First-principles data

## ScPt2Ga in P4/mmm
r2SCAN results
mean density of states in a window of roughly ±0.2 eV centred on E<sub>F</sub>: 0.325 states/eV per atom
polycrystalline shear modulus in the Voigt-Reuss-Hill approximation: 50.92 GPa
VRH-averaged elastic modulus E: 138.6 GPa
C11: 209.3 GPa
C12: 158.4 GPa
C13: 107.7 GPa